First-principles data

MACE-MPA-0 (machine-learned potential) run on purple plague (AuAl2), under +4.5% shear between [001] and [110] finished: energy relative to the unstrained cell = 6.760 meV/atom, shear stress = 2.565 GPa
Tersoff (force field) run on beta-GaN, uniaxial strain ∥ [110]: -0.8% finished: energy relative to the unstrained cell = 0.584 meV/atom, uniaxial stress, positive in tension = -2.048 GPa